First-principles data

When a surface In atom (bonded to 3 As, and to Cl of the adsorbate; 0.3 Å below the adsorbate-free surface's top heavy atom) beside the adsorbed product of the step HfCl4 → HfCl3* + Cl* on clean InAs(110) surface (θ = 0.64 nm⁻²) is calculated with r2SCAN+rVV10 (remark: the product may have lower forms), the shortest bond length In-As is 2.61 Å, the longest bond length In-As is 2.77 Å and the bond length In-Cl (to the adsorbate) is 2.39 Å.